Simulation summary

Within r2SCAN+rVV10, ordered Sn$_{0.5}$Ge$_{2.5}$As [R3m] is found to have a bulk modulus B of 57 GPa.
Within r2SCAN, Zr$_{6}$Ge$_{2}$Si$_{9}$P [Cmcm] is found to have a bulk modulus B of 129 GPa.
Th$_{2}$FrAs$_{3}$ [P$\bar{3}$m1] was studied in r2SCAN+rVV10, where its bulk modulus B equals 51 GPa.
Within r2SCAN+rVV10, Nb$_{2}$SnS$_{6}$ [P$\bar{3}$m1] is found to have a bulk modulus B of 46 GPa.
Hf$_{3}$Y$_{5}$N$_{8}$ [R$\bar{3}$m] was studied in r2SCAN, where its bulk modulus B equals 209 GPa.
AgBO2 [P21/c] was studied in r2SCAN, where its bulk modulus B equals 30 GPa.
CuAcAs$_{2}$ [P2$_{1}$/m] was studied in r2SCAN+rVV10, where its bulk modulus B equals 82 GPa.
BeZnMg$_{2}$Te$_{4}$ [Pmn2$_{1}$] was studied in r2SCAN+rVV10, where its bulk modulus B equals 46 GPa.